Simulation summary

According to PBEsol, the (100) facet of BaIr₂As₂ (I4/mmm) (film 6.1 angstroms in thickness) has a specific surface energy of 1.16 J/m^2.

According to PET-OMat-S (machine-learned potential), the (101) facet of Mn₂Co₄Ga₂C (I4/mmm) (film 8.4 angstroms in thickness) has a specific surface energy of 1.78 J/m^2.

According to r2SCAN, the (001) surface of VB3 (C2/m) (11.0 Å film) has a specific surface energy of 3.66 J/m^2.

According to r²SCAN+SOC, the (100) facet of CsRbH₂Cl₄ (I422) (film 14.3 angstroms in thickness) (remark: doubtful: it includes the strain energy of another functional's geometry) has a specific surface energy of 0.12 J/m^2.

According to r²SCAN+SOC, the (110) facet of Ti₂NbPd (P4/mmm) (film 4.5 angstroms in thickness) (remark: doubtful: it includes the strain energy of another functional's geometry) has a specific surface energy of 2.05 J/m^2.

At the LDA level, the (010) facet of Hf₃ZrC₂N₂ (C2/m) (film 6.5 angstroms in thickness) (remark: doubtful: it includes the strain energy of another functional's geometry) shows a specific surface energy of 3.66 J/m^2.

At the PBEsol level, the (10-10) facet of Rh₅Co (P-3m1) (film 6.9 angstroms in thickness) shows a specific surface energy of 2.73 J/m^2.

At the PBEsol level, the (10-11) facet of Ir₂PdSn₄ (R-3m) (film 10.8 angstroms in thickness) shows a specific surface energy of 1.06 J/m^2.

At the SOGGA level, the (001) facet of NaCdSbS₃ (C2/c) (film 16.5 angstroms in thickness) shows a specific surface energy of 0.16 J/m^2.

According to HSE06, the (111) facet of Ca₆Mg₂O (Fm-3m) (film 17.5 angstroms in thickness) (remark: doubtful: it includes the strain energy of another functional's geometry) has a specific surface energy of 0.62 J/m^2.

According to HSE06, the (100) facet of BaMgAu₂Ga (I-4m2) (film 8.9 angstroms in thickness) (remark: doubtful: it includes the strain energy of another functional's geometry) has a specific surface energy of 0.74 J/m^2.

According to r²SCAN+SOC, the (001) facet of Ba₃CaMg (Cmcm) (film 9.3 angstroms in thickness) has a specific surface energy of 0.35 J/m^2.

At the r2SCAN level, the (010) facet of MgSbSe₂Br (C2/m) (film 7.9 angstroms in thickness) shows a specific surface energy of 0.36 J/m^2.

At the optPBE-vdW level, the (100) facet of Ti₂W₂CN (I-4m2) (film 4.2 angstroms in thickness) (remark: doubtful: it includes the strain energy of another functional's geometry) shows a specific surface energy of 2.11 J/m^2.

According to r²SCAN+rVV10, the (11-20) facet of Sr₂TeBr₂ (P-3m1) (film 9.5 angstroms in thickness) (remark: doubtful: it includes the strain energy of another functional's geometry) has a specific surface energy of 0.50 J/m^2.

At the BEEF-vdW level, the (110) facet of CoCuInBi (Pmc2₁) (film 12.9 angstroms in thickness) (remark: doubtful: it includes the strain energy of another functional's geometry) shows a specific surface energy of 0.66 J/m^2.

At the HSE06 level, the (010) facet of Sr₂Cu₂HfSe₅ (C2/m) (film 4.0 angstroms in thickness) (remark: doubtful: it includes the strain energy of another functional's geometry) shows a specific surface energy of 0.36 J/m^2.

At the PBEsol level, the (10-10) facet of Y₃Pd₂Ga₃Ge (P-62m) (film 19.1 angstroms in thickness) shows a specific surface energy of 1.46 J/m^2.

At the r2SCAN level, the (10-10) facet of Ba₂Pt₂Al (R-3m) (film 7.5 angstroms in thickness) (remark: doubtful: it includes the strain energy of another functional's geometry) shows a specific surface energy of 0.74 J/m^2.

At the HISS level, the (11-20) facet of potassium hexafluoroiridate(V) (R-3m) (film 7.6 angstroms in thickness) (remark: doubtful: it includes the strain energy of another functional's geometry) shows a specific surface energy of 0.06 J/m^2.

At the r2SCAN level, the (10-10) surface of CuS2 (R-3m) (8.4 Å film) (remark: doubtful: the cells may differ in a second way, such as a distortion that only some of them made, so their differences needn't come from the stated change) shows a specific surface energy of 0.39 J/m^2.

At the HISS level, the (11-20) facet of ThCd₂ (P6/mmm) (film 10.0 angstroms in thickness) (remark: doubtful: it includes the strain energy of another functional's geometry) shows a specific surface energy of 1.02 J/m^2.

At the r2SCAN level, the (10-10) facet of MgNi (P6₃/mmc) (film 8.6 angstroms in thickness) shows a specific surface energy of 1.55 J/m^2.

At the PBEsol level, the (100) facet of FePdNi (I4mm) (film 3.9 angstroms in thickness) shows a specific surface energy of 2.35 J/m^2.